Simulation summary

r2SCAN run on HgLiRbTe2 (space group I-4m2) finished: Θ_D (elastic) = 138.3 K
PBEsol+D3 run on SrGeF (space group R-3m) finished: Θ_D (elastic) = 334.0 K
r2SCAN run on Cd4Mg3Se7 (space group R3m) finished: Θ_D (elastic) = 207.3 K
PBEsol run on InKBr3 (space group R-3) finished: Θ_D (elastic) = 119.5 K
PBEsol run on Ni3PdTi2HfP4 (space group Pm) finished: Θ_D (elastic) = 475.0 K
PBEsol run on NiAs-type NbS finished: Θ_D (elastic) = 537.4 K
PBEsol run on BiLu5Se4 (space group Immm) finished: Θ_D (elastic) = 209.3 K
SevenNet-l3i5+D3(BJ) (machine-learned potential) run on Al5InNAs5 (space group Pmm2) finished: Θ_D (elastic) = 316.3 K
PET-OMat-S (machine-learned potential) run on FeRh2Te4 (space group P-1) finished: Θ_D (elastic) = 225.8 K
PET-MAD-S 1.6 (machine-learned potential) run on CaCuAs (space group I41md) finished: Θ_D (elastic) = 328.0 K
r2SCAN run on SnRuLaSi (space group P21/m), in the LaRuGeSi lattice finished: Θ_D (elastic) = 356.4 K
PBEsol run on TiTaRh5Pt (space group Pmm2), on the lattice of TiTaCo5Pt finished: Θ_D (elastic) = 594.1 K